Calculated properties

With HSE06, we obtain for BiSbNb2O8 in Cm an average nearest-neighbor distance around Bi (CN = 7) of 2.512 Å and an average nearest-neighbor distance around Sb (CN = 7) of 2.480 Å.